Simulation summary

- Ni5Sn in R32, rhombohedral, neutral Va_Ni defect (next to 9 Ni and 3 Sn), 24-atom host supercell: HSE (remark: doubtful: the cells may be in different spin or electronic states, so their differences needn't come from the stated change) DOS within ~0.4 eV of EF 0.294 states/eV per atom, spin polarisation near the Fermi level -13.70 %, total magnetic moment per cell 12.37 μ_B, highest spin magnetic moment among all atomic sites 0.927 μ_B
- (010)-oriented Ti3B4 surface in Immm, orthorhombic, 8.1 Å thick layer: r2SCAN+rVV10 (remark: doubtful: it includes the strain energy of another functional's geometry) surface energy 4.1 J/m^2
- SrMgPtGa2 in Imm2, orthorhombic: r²SCAN formation energy per atom -0.7 eV atom⁻¹
- La3Ir7Pt2 in C2/m, monoclinic, Ce_La defect (16-fold site), site fraction 1/9: HSE12s DOS within ~0.4 eV of EF 0.551 states/eV per atom
- (110)-oriented Zr2PdAl surface in P4/mmm, tetragonal, 6.4 Å thick layer: HSE (remark: doubtful: it includes the strain energy of another functional's geometry) surface energy 1.6 J/m^2
- Co2Ge3, (010) film, about 10 Å thick: DFT-LDA E_vac − EF 4.4 eV
- (11-20)-oriented ordered Cd0.25Zn0.75S0.5Te0.5 surface in P3m1, trigonal, 8.3 Å thick layer: MGGAC VBM depth below vacuum 6.1 eV
- CdZn2SSe2 in I-4m2, tetragonal: GGA-PBEsol (remark: without LO-TO splitting) top zone-centre optical mode 283 cm^-1